Formula & Space group & Functional & Result \\
\hline
triclinic Ta$_{5}$NbC$_{2}$N & P1 & DFT-PBE & density of states within about 0.4 eV of the Fermi level 0.349 states/eV per atom; energy of mixing from Ta5NbN3 and Ta5NbC3 in the Cm structure -14.41 meV/atom \\
orthorhombic ordered Hf$_{0.75}$Zr$_{0.25}$Al$_{3}$ & Amm2 & DFT (r2SCAN) & density of states within about 0.4 eV of the Fermi level 0.274 states/eV per atom; energy of mixing from ZrAl3 and HfAl3 in the Fmmm structure 0.167 meV/atom \\